Crystal  Case  Method  Remark  a_iso(⁶⁷Zn) [MHz]  Principal ⁶⁷Zn hyperfine coupling constant of smallest magnitude [MHz]  Principal ⁶⁷Zn HFCC (middle in magnitude) [MHz]  Principal ⁶⁷Zn hyperfine coupling constant of largest magnitude [MHz]
amorphous gallium-zinc oxide (1:2 Ga:Zn)  Zn atom (neighbours O at 1.92, 1.99, 2.02 and 2.04 Å; H at 1.74 Å; nearest metal Zn at 2.82 Å; 1.74 Å from the defect) at interstitial H (charge 0; as H on metal; nearest metals Zn at 1.7 Å, Zn at 1.8 Å, Zn at 1.9 Å, Zn at 2.8 Å and Zn at 3.5 Å)  HSE06 on r²SCAN geometries  a learned potential made the glass; the structure isn't a minimum in HSE06; the isotropic part lacks core polarization; this form is never the stable one in HSE06  -43.4  -35.3  -39.9  -55.1
underdense amorphous InGaZnO4 of density 5.24 g/cm³  Zn atom (neighbours O at 1.89, 1.90, 1.98 and 2.25 Å; nearest metal Ga at 2.70 Å; 4.62 Å from the defect) at an O vacancy (charge +1; the missing O was bonded to 1 In, 1 Ga and 1 Zn; nearest metals Ga at 1.5 Å, Zn at 2.0 Å, In at 2.4 Å, Zn at 3.0 Å and In at 3.6 Å)  HSE06 on r²SCAN geometries  not checked against measurements; a learned potential made the glass; the isotropic part lacks core polarization; this form is never the stable one in HSE06  20.9  19.9  20.2  22.7